r²SCAN run on CrRh2Zn in Fm-3m finished: volume-normalized absorption cross section of a small nanosphere in water (400–700 nm) = 11 μm²/μm³, volume-normalized absorption cross section of a small nanosphere in water (700–1350 nm) = 3.1 μm²/μm³
r²SCAN run on PbScO2F in P4mm, No. 99 finished: heat of formation = -2.92 eV atom⁻¹
r2SCAN+rVV10 run on Ba2NpSe2S2 in I4/mmm, No. 139 finished: conduction-band density-of-states effective mass = 3.4 mₑ, effective density of states in the conduction band at 300 K = 1.6e+20 cm^-3, energy difference from the first conduction band to the next with the same spin = 0.06 eV, effective mass (holes) = 2.7 mₑ, valence band DOS mass = 2.7 mₑ, hole effective density of states (Nv) at 300 K = 1.1e+20 cm^-3
r²SCAN run on VW2Mo5 in I4/mmm, No. 139 finished: L* (CIELAB colour) = 80, a* = 2, CIELAB b* = 1, C* value in CIELAB color space = 2